Computed values

crystal  system  functional  remark  Ir 4f7/2 core-level binding energy relative to E_F (calibrated against one experimental peak) [eV]  E_B(Ir 4f7/2) − E_B(substrate Ir 4f7/2) [eV]
bare Ir(111)  surface Ir atom (bonded to 9 Ir, and to Br of the adsorbate; 0.1 Å above the adsorbate-free surface's top heavy atom; one of 3 alike) beside intact adsorbed SiBr4, coverage 0.98 per nm²  RPBE ΔSCF on r2SCAN+rVV10 geometries  its lab check passed, but had no case like this; at best metastable, as a reacted form is lower  60.61  -0.20